First-principles data

crystal, case, method, remark, result
a Si dangling bond (backed by three N) with P in place of the Si near the interface of Si3N4 on the polar faces of GaN, "5.1 Å into the amorphous Si3N4 from interface 2, the N face, (000-1), of GaN against Si3N4", hybrid DFT (HSE06), one site in one model, "net spin polarization N↑ − N↓ in charge state -1 1 Bohr magnetons; shortest interatomic distance from the P atom to a bonded neighbour, N, charge state -1 1.672 angstrom; Q(P) from IAO analysis, charge state -1 0.65 e; max. Hirshfeld spin per atom (P, q = -1) 0.49 Bohr magnetons"
near-interfacial O vacancy in the am-Al2O3/ZnO(11-20) heterostructure, "ZnO side of interface 1, depth 2.3 Å, 4 Zn first neighbours", hybrid DFT (HSE06), one site in one model, net spin polarization N↑ − N↓ in charge state 0 0.00 Bohr magnetons; closest Zn–Zn distance across the vacancy at charge 0 2.75 angstrom
W_Hf near the a-HfO2/a-SiO2 interface, "0.3 Å deep in the a-HfO2 layer measured from interface 2, bonded to 7 O", hybrid DFT (HSE06), one site in one model, "net spin polarization N↑ − N↓ in charge state +2 0.00 Bohr magnetons; shortest interatomic distance from the W atom to a bonded neighbour, O, charge state +2 1.817 angstrom; Q(W) from IAO analysis, charge state +2 2.08 e"
Si vacancy near the interface of HfO2/SiO2 on (001)-oriented Si, "in Si, 1.7 Å from interface 1 (upper Si(001) face in contact with SiO2), site coordinated by 4 Si", hybrid DFT (HSE06), one site in one model, net spin polarization N↑ − N↓ in charge state -2 0.00 Bohr magnetons; closest Si–Si distance across the vacancy at charge -2 3.25 angstrom